First-principles data

- V$_6$O$_{11}$F in C2: r2SCAN+U elastic constant (C46) 31.6 GPa
- AuSnIrS$_3$ in Cmcm: r²SCAN absorption of a small sphere in water (400 to 700 nm) 10 μm²/μm³, absorption of a small sphere in water (700 to 1350 nm) 3.7 μm²/μm³
- Ba2TmCu4O8 in Cmmm: r²SCAN electrons per atom (filled shells, Ba 5p) 5.9, band centre from the Fermi level (filled shells, Ba 5p) -11.40 eV, electrons per atom (filled shells, Tm 5d) 1.2, band centre from the Fermi level (filled shells, Tm 5d) -3.93 eV, electrons per atom (filled shells, Cu 3d) 9.2, band centre from the Fermi level (filled shells, Cu 3d) -2.88 eV
- KB$_3$H$_8$ (potassium octahydridotriborate) in Cmcm: r²SCAN calculated least direct gap 6.27 eV
- AgAlCl$_4$ (silver tetrachloroaluminate) in I-4: r2SCAN with spin–orbit coupling valence spin splitting 29 meV, valence spin splitting coefficient α 0.18 eV Å, conduction spin splitting 0.00 meV
- Ac3CuMn2O9 in P-3m1: r2SCAN+U site moments (Cu) -0.49 μB, site moments (Mn) 2.93 μB
- Hf$_3$Mn$_2$Au in P4/mmm: r2SCAN with spin–orbit coupling magnetic anisotropy constant 5.07 MJ/m³, magnetic anisotropy energy 1.7 meV per magnetic atom
- Ag$_8$Ga$_2$Al in C2/m: r²SCAN absorption of a small sphere in water (400 to 700 nm) 18 μm²/μm³, absorption of a small sphere in water (700 to 1350 nm) 2.3 μm²/μm³